Computed values

When YAsP4 (space group P21/m) is calculated with DFT (r2SCAN), the shear modulus is 44 GPa and the Young's modulus is 110 GPa.
When monoclinic CsAg(NO3)2 (space group #12) is calculated with r²SCAN+rVV10, the shear modulus is 8 GPa and the Young's modulus is 23 GPa.
We ran DFT (r2SCAN) on hexagonal Ba7As3 (space group #186) and found that its shear modulus is 11 GPa and its Young's modulus is 28 GPa.
When cubic PrThPd6 (space group #225) is calculated with DFT (r2SCAN), the shear modulus is 60 GPa and the Young's modulus is 158 GPa.
We ran DFT (r2SCAN) on monoclinic MgZn3O4 (space group #8) and found that its shear modulus is 44 GPa and its Young's modulus is 120 GPa.
We ran DFT (r2SCAN) on GaAlTe2 (space group P-6m2) and found that its shear modulus is 12 GPa and its Young's modulus is 29 GPa.
We ran DFT (r2SCAN) on scheelite-type YAsO4 (space group I41/a) and found that its shear modulus is 77 GPa and its Young's modulus is 198 GPa.
We ran r²SCAN+rVV10 on rhombohedral CeAgPO (space group #166) and found that its shear modulus is 57 GPa and its Young's modulus is 146 GPa.
We ran DFT-PBEsol on monoclinic FeSb4 (space group #12) and found that its shear modulus is 41 GPa and its Young's modulus is 105 GPa.
We ran DFT (r2SCAN) on monoclinic Hf2GaSi (space group #11) and found that its shear modulus is 91 GPa and its Young's modulus is 225 GPa.
We ran DFT (r2SCAN) on YB4 (space group P4/mbm) and found that its shear modulus is 149 GPa and its Young's modulus is 352 GPa. As measured, YB4 (P4/mbm) has a Young's modulus of 350 GPa.
We ran DFT (r2SCAN) on Cd4MnTe5 (space group I-4) and found that its shear modulus is 14 GPa and its Young's modulus is 37 GPa.